With DFT-r2SCAN, we obtain for S at the fcc Cu Σ27(115)[1-10] symmetric tilt grain boundary (substituting on the most compressed Cu site, one solute atom per 1.00 nm²) (remark: this method missed its lab check) an E_seg relative to a substitutional site in bulk Cu (negative if bound) of -0.07 eV.